Calculated properties

formula & case & functional & remark & mean energy of the Sc d level in the conduction band (above the valence band edge) [eV] & bottom of the Sc d level in the conduction band (above the valence band edge) [eV] & top of the Sc d level in the conduction band (above the valence band edge) [eV] & filling of the Sc d level in the conduction band [%] & share on Sc of the Sc d level in the conduction band [%] \\
\hline
hexagonal GaN (P63mc) in which Sc substitutes for 1.39% of the Ga (dopant concentration 6.1×10²⁰ cm⁻³) & without spin-orbit coupling, periodic arrangement of neutral dopant atoms, undoped bulk r2SCAN cell dimensions & LAK on r²SCAN geometries & not checked against measurements & 5.06 & 4.83 & 5.60 & 0.0 & 51 \\